{"formula": "amorphous SiO2 with 4.1 F per nm²", "case": "O atom (bonded to C and Si; one of 3 alike) of intact adsorbed (3-aminopropyl)triethoxysilane, coverage 0.69 per nm²", "xc": "HSE06 ΔSCF on r²SCAN+rVV10 geometries", "remark": "not checked against measurements; one small patch, and a learned potential made the glass; the surface is metastable, as it has a lower form", "core-level O 1s binding-energy shift (relative to O bonded to C and Si in gaseous APTES) [eV]": 0.70}
{"formula": "diffusion of the pair of substitutional Al and a vacancy on Si sites along the (131) twin boundary in C54 TiSi2", "case": "with a the shortest axis and c the longest", "xc": "RPBE", "remark": "not checked against measurements", "migration barrier (along [10-1]) [eV]": 1.22, "migration barrier (in the plane, perpendicular to [10-1]) [eV]": 1.71, "migration barrier in the easiest direction minus the bulk's [eV]": 0.50, "migration barrier in the easiest direction minus the bulk's, plus the segregation energy [eV]": -0.85}
{"formula": "α-Al2O3", "sg": "R-3c", "case": "Sc on Al's site, charge +1, spin 1/2, about C1 symmetry", "xc": "DD-PBE0 on HSE06 geometries", "net spin on all the Al atoms [electrons]": -0.02, "net spin on all the O atoms [electrons]": 1.02, "net spin on all the Sc atoms [electrons]": 0.00}
{"formula": "amorphous In-Ga oxide (In:Ga = 1:2)", "case": "O atom (bonded to 2 In and 2 Ga; to 1 In and 2 Ga without the defect; 3.33 Å from the defect) at an O vacancy holding two H (charge +2; as one H on metal and a hydroxyl; the missing O was bonded to 2 In and 1 Ga; nearest metals Ga at 1.9 Å, In at 2.3 Å, In at 2.4 Å, In at 3.4 Å and Ga at 3.5 Å)", "xc": "r²SCAN", "remark": "such values missed their lab check; a learned potential made the glass; includes a lasting rearrangement of the glass", "quadrupole coupling C_Q of ¹⁷O [MHz]": 4.22, "field-gradient asymmetry η": 0.30}
{"formula": "wurtzite GaN", "sg": "P63mc", "case": "iron–fluorine complex (Fe_Ga–F_i), N↑ − N↓ equivalent to 3 μB at q = +1 and 4 μB at q = 0, higher-lying local minimum at q = +1", "xc": "r²SCAN + one-dimensional multiphonon theory with HSE06 coupling", "remark": "the same atoms are lower as another defect; the pair isn't bound at some charges; one charge would lose its carrier to a band; such values missed their lab check badly, and real capture can be far faster", "direct multiphonon capture cross-section at 300 K (hole capture at charge 0) [cm²]": 7.4e-16}
{"formula": "free-standing (001) slab of polar orthorhombic (Pca21) ZrO2 with 6 cation layers", "case": "polar c axis, 1×2 supercell, 2 OH⁻ adsorbed on the positive surface and as many H⁺ on the negative, 2 Nd substituting for Zr and 1 O vacancy, all per 53 Å² cell, dopants in the central layers", "xc": "r²SCAN+rVV10", "remark": "not checked against measurements; sensitive to the arrangement of H; the k-mesh can miss a band edge; 4f levels left out", "ionisation energy (polarization's positive face) [eV]": 6.49, "ionisation energy (polarization's negative face) [eV]": 7.01, "electron affinity (polarization's positive face) [eV]": 2.54, "electron affinity (polarization's negative face) [eV]": 3.07, "calculated band gap (counting any surface states) [eV]": 3.95}
{"formula": "SiCl3OCH3 on the Si-terminated ZrSi2(021) surface (axes c < a < b)", "xc": "detailed balance with unit sticking on optB88-vdW//rev-vdW-DF2", "remark": "the same calculation in rev-vdW-DF2 missed its lab check on binding energies; an adsorbed state has a lower form, perhaps behind a barrier", "log10 of the desorption rate constant in s⁻¹ (200 °C)": 11.4, "log10 of the desorption rate constant in s⁻¹ (300 °C)": 12.3, "log10 of the desorption rate constant in s⁻¹ (400 °C)": 12.8}
{"formula": "wurtzite AlN", "sg": "P63mc", "case": "zinc–vacancy complex (Zn_Al–Vac_Al), charge 0, spin 1, about Cs symmetry, nucleus: N with 3 Al at 1.89 Å, with the most spin", "xc": "DD-PBE0 on HSE06 geometries", "remark": "the ground state is unsure; may be spin-contaminated", "isotropic ¹⁴N hyperfine coupling a [MHz]": 12.8, "axial ¹⁴N hyperfine coupling b (A∥ = a + 2b) [MHz]": 19.0, "quadrupole coupling eQVzz/h of ¹⁴N [MHz]": 5.78, "net spin on the atom (in its Voronoi cell) [electrons]": 0.858}
{"formula": "interstitial H near the polar-face SiO2/4H-SiC interfaces, model 3", "case": "2.3 Å into the 4H-SiC from interface 2, the C face, (000-1), of 4H-SiC against SiO2, bonded to 1 C at charge +1, bonded to 3 Si at charge -1, Fermi level at the VBM of 4H-SiC, against H2 molecules", "xc": "HSE", "remark": "one site in one model; its depth differs with its charge; not checked against measurements", "formation energy (charge -1) [eV]": 4.29}
{"formula": "the gas-phase silylation Cu(dmap)2 + SiHCl3 → Cu(SiCl3)(dmap) + Hdmap", "case": "Hdmap: 1-dimethylamino-2-propanol, dmap: 1-dimethylamino-2-propoxide", "xc": "PBE0-D3(BJ)//ωB97X-D3(BJ)", "remark": "not checked against measurements", "transition-state enthalpy at 298 K (relative to the separated reactants, doublet path, step 1 of 2) [kJ/mol]": 3.8}
{"formula": "C1 Hf1", "sg": "Fm-3m", "case": "vacancy-mediated indium diffusion, at a Hf lattice site with a paired Hf vacancy, rich limits bounded by the pure elements or by spontaneously forming vacancies, no competing compounds included", "xc": "r²SCAN", "remark": "this method missed its lab check; a lower resting form isn't counted; a lower path may be missing; diffusion in real samples may be far faster", "activation energy of diffusion with equilibrium vacancies (Hf-rich) [eV]": 11.89, "activation energy of diffusion with equilibrium vacancies (C-rich) [eV]": 10.45}
{"formula": "Fe on Ga's site with added H near the interface of SiO2 on the polar faces of GaN", "case": "3.2 Å into the GaN from interface 1, the Ga face, (0001), of GaN against SiO2", "xc": "TASK", "remark": "one site in one model; its depth differs with its charge; not checked against measurements", "transition level above valence band of GaN (+1/0) [eV]": 1.18, "transition level above valence band of GaN (0/-1) [eV]": 2.85}
{"formula": "vanadium on W's site in free-standing monolayer WSi2N4", "xc": "r²SCAN+rVV10+SOC", "remark": "such values missed their lab check", "transition level above valence band (0/-1) [eV]": 0.52, "transition level below conduction band (0/-1) [eV]": 1.70, "transition level relative to the vacuum level (0/-1) [eV]": -4.69}
{"formula": "COOH on C6H6-precovered Mo(321) (1.2 C6H6/nm²)", "case": "cell cross-section 1.67 nm^2", "xc": "r²SCAN+rVV10//rev-vdW-DF2", "remark": "the same calculation in rev-vdW-DF2 missed its lab check on clean surfaces; the clean surface's cell may differ in width", "change in adsorption energy from the clean surface (positive if weaker) [eV]": -0.01}
{"formula": "transition state of oxygen in-diffusion at the silicon-terminated NbSi2(10-12) surface", "case": "adsorbed O at 9.8 nm⁻² (10/cell), least-bound atom only, rest left on the surface, connecting its best site in the top 2.15 Å with its best site 2.15–4.3 Å into the slab", "xc": "rev-vdW-DF2", "remark": "the layer reconstructs the surface, and other reconstructions may be lower", "vibrational frequency of O in the fixed host (lower of two modes across the path) [cm⁻¹]": 250, "vibrational frequency of O in the fixed host (higher of two modes across the path) [cm⁻¹]": 688}
{"formula": "the transition state for diffusion of F into the Si-terminated tetragonal MoSi2(112) surface", "case": "the most weakly bound atom of an adsorbed layer of 9.7 F atoms/nm² (8 per cell), with the others left on the surface, between its most stable site on the surface and that up to 2.15 Å deep", "xc": "rev-vdW-DF2", "remark": "a whole plane shifted sideways, so it may depend on the slab's size; rough, as the saddle is mainly a motion of other atoms", "vibrational frequency of F in the fixed host (lower of two modes across the path) [cm⁻¹]": 219, "vibrational frequency of F in the fixed host (higher of two modes across the path) [cm⁻¹]": 492}
{"formula": "bare (010)-oriented β-Ga2O3 surface", "case": "surface Ga atom (bonded to 3 O, and to C of the adsorbate; 0.2 Å below the adsorbate-free surface's top heavy atom) beside reacted hexafluorobutadiene (split into F (on Ga) and C4F5 (on Ga and O)), adsorbed at a surface density of 0.73 × 10¹⁴ per cm²", "xc": "PBEsol ΔSCF on r²SCAN+rVV10 geometries", "remark": "its lab check passed, but had no case like this; the surface is metastable, as it has a lower form; its calibration, in a metal, may not carry over; other products may be lower", "core-level Ga 2p3/2 binding energy (from the vacuum level of the adsorbate-free surface, calibrated to one measured line) [eV]": 1122.61}
{"formula": "amorphous multicomponent oxide with In, Ga and Zn cations in a mole ratio of 3:1:1", "case": "Zn atom (bonded to 4 O; 3.91 Å from the defect) at an O vacancy (charge 0; the missing O was bonded to 3 In and 1 Zn; nearest metals In at 2.0 Å, In at 2.1 Å, Zn at 2.5 Å, In at 2.7 Å and Zn at 2.9 Å)", "xc": "LAK on r²SCAN geometries", "remark": "such values missed their lab check; a learned potential made the glass; it may ionize in a larger cell", "quadrupole coupling C_Q of ⁶⁷Zn [MHz]": 15.7}
{"formula": "amorphous In-Ga oxide (In:Ga = 1:5)", "case": "O atom (bonded to 3 Ga; 3.88 Å from the defect) at an O vacancy holding one H (charge +1; as H on metal; the missing O was bonded to 4 Ga; nearest metals Ga at 1.9 Å, Ga at 2.2 Å, Ga at 2.3 Å, Ga at 2.5 Å and Ga at 3.3 Å)", "xc": "HSE06 on r²SCAN geometries", "remark": "such values missed their lab check; a learned potential made the glass", "quadrupole coupling C_Q of ¹⁷O [MHz]": 5.80}
{"formula": "cubic Y2O3", "sg": "Ia-3", "case": "Ga on Y's site next to a vacancy of Y, in the lowest form on its migration path", "xc": "GGA-PBEsol", "remark": "a rival form or path lies close; not checked against measurements", "lowest principal value of the elastic dipole (positive if it expands the crystal) (charge -3, Fermi level at the valence band top) [eV]": -2.5, "middle principal value of the elastic dipole (positive if it expands the crystal) (charge -3, Fermi level at the valence band top) [eV]": 5.9, "highest principal value of the elastic dipole (positive if it expands the crystal) (charge -3, Fermi level at the valence band top) [eV]": 15.6}
{"formula": "Al2 Cu1", "sg": "I4/mcm", "case": "brittle cleavage parallel to the (101) crystallographic plane, C16 crystal, decohesion between two aluminum planes initially 1.20 Å apart", "xc": "r²SCAN+rVV10 on r²SCAN geometries", "remark": "not checked against measurements", "relaxed work of separation (both faces together, in the 1×1 cell) [J/m²]": 2.83, "rigid work of separation (both faces together, unrelaxed) [J/m²]": 2.95, "peak traction (in rigid separation, estimated at r2SCAN's peak opening) [GPa]": 17.6}
{"formula": "Ti at the Rh(111)/TaN(0001) coincidence interface with N-terminated WC-type TaN", "case": "Γ = 1/1.00 atoms/nm², 16:13 interface supercell, twisted by 13.9°, TaN lattice strained 1.5% and 1.5%", "xc": "GGA-PBEsol", "remark": "not checked against measurements; an idealized interface, with no sites tried inside the TaN", "segregation energy from a substitutional site in bulk Rh (negative if bound) (most stable site) [eV]": -1.29}
{"formula": "bare (111)-oriented copper surface", "case": "Cl atom (in ClO2W; bonded to W) of reacted WO2Cl2 (split into ClO2W (on Cu) and Cl (on Cu)), adsorbed at a surface density of 1.14 × 10¹⁴ per cm²", "xc": "r²SCAN on r²SCAN+rVV10 geometries", "remark": "other products may be lower", "Bader charge of Cl (ground state) [e]": -0.52, "Bader charge of Cl (with the core hole, counting its charge) [e]": 0.03, "adsorbate's gain of Bader electrons with the core hole (which overstates the charge transfer)": 0.81}
{"formula": "amorphous Ga-Zn-O with Ga:Zn = 2:1", "case": "O atom (bonded to 3 Ga; to 2 Ga and 1 Zn without the defect; 1.71 Å from the defect) at interstitial H (charge -1; as a hydroxyl; nearest metals Ga at 2.4 Å, Ga at 2.4 Å, Ga at 2.6 Å, Ga at 2.9 Å and Ga at 3.0 Å)", "xc": "r²SCAN", "remark": "such values missed their lab check; a learned potential made the glass; metals trap two of the electrons; includes a lasting rearrangement of the glass", "quadrupole coupling C_Q of ¹⁷O [MHz]": 3.11, "field-gradient asymmetry η": 0.77}